Calculations on the reaction Si-H* + Ru(EtCp)2 → Si-Ru(EtCp)* + EtCpH (Ru(EtCp)2 = bis(ethylcyclopentadienyl)ruthenium) at a full inhibitor layer of (dimethylamino)trimethylsilane (bound by SiMe3(NMe2) + H* → SiC3H9* + C2H7N; 3.4 per nm²), less one molecule per cell, on Si(100)-2×1 fully covered by H–Si–Si–OH dimers with the same orientation along the row (cell footprint 1.18 nm², gas pressure set to 10 Pa) with transition-state theory on optB88-vdW//r²SCAN+rVV10 (remark: not checked against measurements; with estimated vibrations) yield an Arrhenius parameter Ea for the rate constant from the adsorbed state at 250 °C of 3.51 eV, a log k (base 10, k in s⁻¹) for the surface reaction from the adsorbed state at 250 °C of -22.7, a log10(k_rev/s⁻¹) at 250 °C of 3.1 and a decadic logarithm of the reaction probability per incident molecule at 250 °C of -29.9.